According to DD-r²SCAN, the B(Al)–Nᵢ center in wurtzite AlN (minimum-energy configuration at every charge state) (remark: the spin is unsure; not checked against measurements) has a lowest eigenvalue of the elastic dipole tensor in charge state +1, with the Fermi level at the VBM (positive for lattice expansion) of -6.7 eV, a middle of the three eigenvalues of the elastic dipole P, charge state q = +1, Fermi level pinned at the VBM, P > 0 for expansion of 2.5 eV and a largest eigenvalue of the defect force-dipole tensor at charge +1, with the Fermi level at the valence band edge (positive when the defect expands the lattice) of 9.0 eV.
At the DD-r²SCAN level, B(Hf) in monoclinic HfO₂ (minimum-energy configuration at every charge state) (remark: the supercell may bias an open shell's anisotropy; not checked against measurements) shows a minimum principal component of the elastic dipole tensor for q = 0 (positive = expansive) of -1.8 eV, a second-largest principal component of the elastic dipole tensor for charge state 0 (positive if the defect expands the lattice) of 2.9 eV and a largest principal value of the elastic dipole tensor in charge state 0 (positive for lattice expansion) of 4.5 eV.
According to DD-r²SCAN, the B(Si)–B(Si) center in 4H-SiC (minimum-energy configuration at every charge state) (remark: not checked against measurements) has a minimum principal component of the elastic dipole tensor for q = 0 (positive = expansive) of -19.9 eV, a second-largest principal component of the elastic dipole tensor for charge state 0 (positive if the defect expands the lattice) of -15.9 eV and a largest principal value of the elastic dipole tensor in charge state 0 (positive for lattice expansion) of -5.8 eV.
At the r²SCAN level, the N(O)–N(O) center in sapphire (Al₂O₃) (minimum-energy configuration at every charge state) (remark: not checked against measurements) shows a minimum principal component of the elastic dipole tensor for q = 0 (positive = expansive) of -2.8 eV, a second-largest principal component of the elastic dipole tensor for charge state 0 (positive if the defect expands the lattice) of 10.1 eV and a largest principal value of the elastic dipole tensor in charge state 0 (positive for lattice expansion) of 12.4 eV.
According to r²SCAN, the Ge(Si)–Vac(Si) center in c-Si (most stable configuration on the diffusion path) (remark: a rival form or path lies close; this method missed its lab check) has a minimum principal component of the elastic dipole tensor for q = 0 (positive = expansive) of -17.1 eV, a second-largest principal component of the elastic dipole tensor for charge state 0 (positive if the defect expands the lattice) of -16.9 eV and a largest principal value of the elastic dipole tensor in charge state 0 (positive for lattice expansion) of 1.8 eV.